| Compound | Space group | Theory | E<sub>form</sub> [eV atom⁻¹] | lab value |
|---|---|---|---|---|
| LaAuSn2 | P21/m | r2SCAN meta-GGA | -0.70 | - |
| rhombohedral Cs<sub>3</sub>Hg<sub>2</sub>MnCl<sub>9</sub> | R-3m | r2SCAN+U+rVV10 | -1.60 | - |
| tetragonal Co<sub>5</sub>Ge<sub>7</sub> | I4mm | r2SCAN meta-GGA | -0.05 | - |
| Ra3CdTa2O9 | P-3m1 | r2SCAN meta-GGA | -2.99 | - |
| orthorhombic NbFeB<sub>2</sub> | Pnma | r2SCAN meta-GGA | -0.59 | - |
| hexagonal NaPuO<sub>2</sub>(CO<sub>3</sub>) | P6<sub>3</sub>/mmc | r2SCAN+U | -2.40 | - |
| Y2ScPtAu2In3 | Amm2 | r2SCAN meta-GGA | -0.92 | - |
| orthorhombic CdS | Pmmn | r2SCAN+rVV10 | -0.69 | CdS (greenockite, P63mc): formation enthalpy = -161.9 kJ/mol (298.15 K) |